{"compound": "triclinic ZnBeSiGeAs4", "space_group": "P1", "method": "HSE", "formation energy [eV/atom]": -0.27}
{"compound": "orthorhombic InMn5", "space_group": "Cmmm", "method": "DFT-LDA", "remark": "doubtful: it includes the strain energy of another functional's geometry", "formation energy [eV/atom]": 0.19}
{"compound": "rhombohedral VS2", "space_group": "R3m", "method": "SevenNet-l3i5 (machine-learned potential)", "remark": "doubtful: it includes the strain energy of another functional's geometry", "formation energy [eV/atom]": -0.84}
{"compound": "orthorhombic AgNCO", "space_group": "Cmcm", "method": "MS0", "remark": "doubtful: it includes the strain energy of another functional's geometry", "formation energy [eV/atom]": 0.47}
{"compound": "cubic BiRuCa2O6", "space_group": "Fm-3m", "method": "HSE", "formation energy [eV/atom]": -1.66}
{"compound": "orthorhombic CuBiBaS2Se", "space_group": "Cmcm", "method": "BLYP", "remark": "doubtful: it includes the strain energy of another functional's geometry", "formation energy [eV/atom]": -0.97}
{"compound": "rhombohedral CrW4NbTiTa", "space_group": "R-3m", "system": "ordered R-3m structure with 0% unlike-atom pairs", "method": "AM05", "remark": "doubtful: it includes the strain energy of another functional's geometry", "formation energy [eV/atom]": 0.02}
{"compound": "tetragonal Sn6Pd", "space_group": "P4/mmm", "method": "TPSS", "remark": "doubtful: it includes the strain energy of another functional's geometry", "formation energy [eV/atom]": -0.16}
{"compound": "orthorhombic ordered SnNBr0.5I0.5", "space_group": "Pmm2", "method": "HSE06+D3(BJ)", "formation energy [eV/atom]": -0.24}
{"compound": "anatase TiO2", "experiment": "formation enthalpy -3.243 eV/atom (anatase, 298.15 K)", "method": "HSE", "formation energy [eV/atom]": -3.26}
{"compound": "monoclinic RhRuCa2O6", "space_group": "C2/m", "method": "mBEEF", "remark": "doubtful: the cells may be in different spin or electronic states, so their differences needn't come from the stated change", "formation energy [eV/atom]": -2.00}
{"compound": "rhombohedral CaGeS2O8", "space_group": "R-3m", "method": "DFT-LDA", "formation energy [eV/atom]": -1.96}
{"compound": "triclinic CuClI", "space_group": "P1", "system": "ordered P1 structure with 50% unlike-atom pairs", "method": "GGA-PBEsol", "formation energy [eV/atom]": -0.43}
{"compound": "orthorhombic CoRuIrMgC", "space_group": "Pmmm", "method": "DFT-LDA", "formation energy [eV/atom]": -0.06}
{"compound": "rhombohedral NbFeO3", "space_group": "R-3", "method": "GGA-PBEsol", "formation energy [eV/atom]": -1.96}
{"compound": "hexagonal AuAgK2Se2", "space_group": "P-6m2", "method": "WC", "formation energy [eV/atom]": -0.65}